First-principles data

| Crystal | System | Method | Remark | Result |
|---|---|---|---|---|
| amorphous HfO2 with 6.7 OH per nm² | reaction [C4H9S]* + HfCp2Me2 → Me* + [C4H9S]Hf(C5H5)2Me (HfCp2Me2 = bis(cyclopentadienyl)dimethylhafnium) at a full inhibitor layer of butanethiol (bound by BuSH + OH* → C4H9S* + H2O; 3.3 per nm²), 1.19 nm² cell | rev-vdW-DF2//r²SCAN+rVV10 | not checked against measurements; an unconfirmed saddle; one patch of a glass that a learned potential made | saddle-point energy relative to the isolated reactants 0.62 eV; activation barrier from the adsorbed state 1.23 eV |
| bare (0001) face of ruthenium | reaction [C5H14NSi]* + HfCp2Cl2 → Cl* + [C5H14NSi]Hf(C5H5)2Cl* (HfCp2Cl2 = dichlorobis(cyclopentadienyl)hafnium) at a full inhibitor layer of (dimethylamino)trimethylsilane (bound by SiMe3(NMe2) → SiC5H14N* + ½ H2; 1.9 per nm²), 1.57 nm² cell | optB88-vdW//r²SCAN+rVV10 | not checked against measurements; an unconfirmed saddle | saddle-point energy relative to the isolated reactants 0.78 eV; activation barrier from the adsorbed state 1.49 eV |
| amorphous SiO2 film surface with an areal OH density of 4.1/nm² | reaction O-H* + RuCp2 → O-Ru(C5H5)* + CpH (RuCp2 = bis(cyclopentadienyl)ruthenium) at a full inhibitor layer of acetic acid (bound by AcOH + OH* → C2H3O2* + H2O; 3.4 per nm²), 1.45 nm² cell | HSE06-D3(BJ)//r²SCAN+rVV10 | not checked against measurements; an unconfirmed saddle; one patch of a glass that a learned potential made; the slab has a lower form | saddle-point energy relative to the isolated reactants 2.88 eV; activation barrier from the adsorbed state 3.57 eV; ΔETS, inhibited minus uninhibited surface, each at its best site 2.10 eV |
| NH2/NH-terminated amorphous Si3N4 (4.3 NH2/nm², 4.3 NH/nm²) | reaction N-H* + HfCl4 → N-HfCl3* + HCl at a full inhibitor layer of butanal (bound by butanal → C4H8O*; 0.9 per nm²), 1.16 nm² cell | HSE06-D3(BJ)//r²SCAN+rVV10 | not checked against measurements; from a constrained structure, not a true saddle; its edge-sharing tetrahedra may be unusually reactive; one patch of a glass that a learned potential made; the slab has a lower form | saddle-point energy relative to the isolated reactants -1.44 eV; activation barrier from the adsorbed state 0.72 eV; ΔETS, inhibited minus uninhibited surface, each at its best site 0.06 eV |